HSE06-D3(BJ)//r2SCAN+rVV10 gives the etch reaction InF3(s) + 2 HBr(g) → InFBr2(g) + 2 HF(g) of InF3(s) [R-3c] (remark: only r2SCAN+rVV10 has a lab check's verdict) an overall reaction energy per removed atom of 1.42 eV. rev-vdW-DF2//r2SCAN+rVV10 gives the reaction Al* + 3 F* + 2 Al(CH3)3(g) → Al vacancy + 3 AlF(CH3)2(g) at a top Al atom (originally bonded to 3 O and 3 F) on α-Al2O3(0001) slab with a fluorinated surface holding 15.3 F per nm² (1.37 nm² surface cell) (remark: r2SCAN+rVV10 missed its lab check on which materials etch) an overall reaction energy per removed atom of 3.43 eV. RPBE//r2SCAN+rVV10 gives the etch reaction HfF4(s) + 3 CH3OH(g) → HfF(OCH3)3(g) + 3 HF(g) of HfF4(s) [C2/c] (remark: only r2SCAN+rVV10 has a lab check's verdict) an overall reaction energy per removed atom of 1.96 eV. RPBE//r2SCAN+rVV10 gives the etch reaction ZnO(s) + 2 HCl(g) + NH3(g) → ZnCl2(NH3)(g) + H2O(g) of ZnO(s) [P63mc] (remark: only r2SCAN+rVV10 has a lab check's verdict) an overall reaction energy per removed atom of -1.49 eV. ωB97M-V//r2SCAN+rVV10 predicts that the reaction Al* + 3 F* + 2 C2H6(g) → AlF(C2H5)2(g) + 2 HF(g) at the added Al atom (originally bonded to 5 F) on α-AlF3(01-12) carrying one AlF3 adspecies (1.92 nm² surface cell) (remark: r2SCAN+rVV10 missed its lab check on which materials etch) has an overall reaction energy per removed atom of 7.20 eV. HSE06-D3(BJ)//r2SCAN+rVV10 predicts that the reaction Zr* + 4 F* + HCl(g) → ZrF3Cl(g) + HF(g) at the added Zr atom (originally bonded to 6 F) on β-phase ZrF4(100) with a single added ZrF4 unit (1.54 nm² surface cell) (remark: r2SCAN+rVV10 missed its lab check on which materials etch) has an overall reaction energy per removed atom of 1.78 eV. ωB97M-V//r2SCAN+rVV10 gives the etch reaction CuCl(s) + CNCH3(g) → CuCl(CNCH3)(g) of CuCl(s) [F-43m] (remark: only r2SCAN+rVV10 has a lab check's verdict) an overall reaction energy per removed atom of 0.22 eV. RPBE//r2SCAN+rVV10 gives the reaction La* + 3 Cl* + TMEDA(g) → La vacancy + LaCl3(TMEDA)(g) (TMEDA = tetramethylethylenediamine) at a top La atom (originally bonded to 8 Cl) on LaCl3 (10-10) (1.96 nm² surface cell) (remark: not checked against measurements) an overall reaction energy per removed atom of 0.87 eV.